Computed values

## HfBiCl, sheet
PET-OMat-S (machine-learned potential) results
lowest ω_opt(Γ) (< 0 if imaginary): 36.93 cm-1

## tetragonal strontium stannate
GGA-PBEsol results
lowest ω_opt(Γ) (< 0 if imaginary): -84.77 cm-1
average electronic part of the relative permittivity: 4.420
static refractive index n(0) averaged over directions: 2.102

## Ca2SbVO6 (space group I4/m, #87)
PET-OMat-S (machine-learned potential) results
lowest ω_opt(Γ) (< 0 if imaginary): -151.5 cm-1

## TiO2 (space group P3221)
GGA-PBE results
lowest ω_opt(Γ) (< 0 if imaginary): 20.17 cm-1
average electronic part of the relative permittivity: 3.657
static refractive index n(0) averaged over directions: 1.912
ne − no: 0.036
experiment: TiO2 (phase not stated): refractive index 2.9 (at 488 nm, 298 K); TiO2 (rutile, P42/mnm): electronic permittivity 7.37 (weighted mean over directions), size of the birefringence 0.287 (mean value)

## Mg2ZnO3 (space group I4/mmm)
LDA results
lowest ω_opt(Γ) (< 0 if imaginary): 169.4 cm-1

## Ba2LaNbO6 (space group C2/m)
GGA-PBE results
lowest ω_opt(Γ) (< 0 if imaginary): 59.95 cm-1

## Ge3S2Se (space group P-3m1, #164)
GGA-PBEsol results
lowest ω_opt(Γ) (< 0 if imaginary): -81.72 cm-1

## cadmoselite (cadmium selenide), ε_[0001] = +1%, uniaxial
PET-OMAD-S+D3(BJ) (machine-learned potential) results
lowest ω_opt(Γ) (< 0 if imaginary): 29.09 cm-1

## ordered Sn0.5Si0.5O2 (space group Cmmm, #65), -1.2% equibiaxial strain in (010)
MACE-MPA-0 (machine-learned potential) results
lowest ω_opt(Γ) (< 0 if imaginary): 122.1 cm-1

## LiNbO2 (space group P63/mmc), +1% biaxial strain in the (0001) plane, other dimensions held
GGA-PBE results
lowest ω_opt(Γ) (< 0 if imaginary): 62.14 cm-1
average electronic part of the relative permittivity: 8.763

## NbFeSb (space group F-43m)
GGA-PBEsol results
lowest ω_opt(Γ) (< 0 if imaginary): 211.9 cm-1

## FePtB2 (space group Amm2, #38)
PET-OMat-S (machine-learned potential) results
lowest ω_opt(Γ) (< 0 if imaginary): 141.2 cm-1